{"formula": "NaNbO3", "sg": "R3c", "case": "Cd substituting for Na, 1 in 8", "xc": "DFT-PBEsol", "lattice constant a [Å]": 5.485, "lattice constant c [Å]": 13.63, "mean distance from the doped site to its 6 nearest neighbours [Å]": 2.451, "change in volume per atom [%]": -0.790}
{"formula": "W3Mo2S10", "sg": "Cm", "xc": "rVV10", "lowest optical phonon at the zone centre (negative if imaginary) [cm⁻¹]": 57.06}
{"formula": "Co-Pd-Ni compound Co₄Pd₃Ni₃", "sg": "P3m1", "case": "Zn substitutional on Pd (site 3 of 3), 11.1% Zn doping", "xc": "DFT (r2SCAN)", "remark": "doubtful: differences from other cells or methods may come from unequal k-meshes, smearings or other settings", "net spin moment of the cell [μB]": 31.9}
{"formula": "SnTe₅ (tin telluride)", "sg": "P2/m", "case": "(100) facet, slab thickness = 5.5 Å", "xc": "hybrid DFT (HSE06)", "ionization energy [eV]": 5.85}
{"formula": "InZn₂PN₄", "sg": "Pmn2₁", "case": "Cd substitutional on In, sublattice concentration 1/4", "xc": "r2SCAN+D3(BJ)-ATM", "remark": "doubtful: it includes the strain energy of another functional's geometry", "substitution energy [eV]": 1.99}
{"formula": "Ga2AlSb3", "sg": "Cc", "xc": "hybrid DFT (HSE06)", "calculated widest gap near the Fermi level [eV]": 1.237, "calculated gap between filled and empty levels [eV]": 1.237}
{"formula": "Ba-Ca-Zn compound BaCaZn", "sg": "C2/m", "case": "(110) facet, slab thickness = 8.5 Å", "xc": "r2SCAN+SOC", "work function [eV]": 2.24}
{"formula": "ordered GaTe₀.₅Se₀.₅", "sg": "C2/m", "case": "ultrathin sheet, 1 ML", "xc": "rVV10", "hole mass (harmonic mean over directions) [m_e]": 2.109}
{"formula": "Mo₂TiWSe₇S", "sg": "P1", "case": "middle dopant pair", "xc": "HSE06+D3(BJ)", "remark": "doubtful: it includes the strain energy of another functional's geometry", "interaction energy of the pair (negative for attraction) [eV]": 0.083}
{"formula": "MgLaCu2Ga2", "sg": "P-3m1", "case": "(11-20) surface, 8.5 Å film", "xc": "r2SCAN+SOC", "density of states within about 0.2 eV of the Fermi level [states/eV per atom]": 0.709}
{"formula": "Cu-In compound Cu₃In", "sg": "P6₃/mmc", "case": "(0001) facet, slab thickness = 10.7 Å", "xc": "WC", "remark": "doubtful: it includes the strain energy of another functional's geometry", "surface energy [J/m²]": 1.25}
{"formula": "ordered W₀.₅Mo₀.₅Te₂", "sg": "Pmn2₁", "case": "As substitutional on Te (site 1 of 4), 12.5% As doping", "xc": "r2SCAN+D3(BJ)", "density of states within about 0.4 eV of the Fermi level [states/eV per atom]": 0.319}
{"formula": "V-Cr-Mn compound VCr₂Mn", "sg": "I4/mmm", "case": "Cd substitutional on Mn, sublattice concentration 1/8", "xc": "MACE-MPA-0 (machine-learned potential)", "substitution energy [eV]": 2.91}
{"formula": "WTeO₆", "sg": "R-3", "xc": "DD-PBE0", "median energy of the optical transitions [eV]": 6.957}
{"formula": "Cu₂GeSe₃", "sg": "P31m", "case": "Al substitutional on Ge, sublattice concentration 1/6", "xc": "DFT-PBEsol", "density of states within about 0.4 eV of the Fermi level [states/eV per atom]": 0.399}
{"formula": "CaTlI₃ (calcium thallium iodide)", "sg": "P2₁/m", "case": "ultrathin sheet, 2 monolayers", "xc": "rVV10", "ionization energy [eV]": 5.95}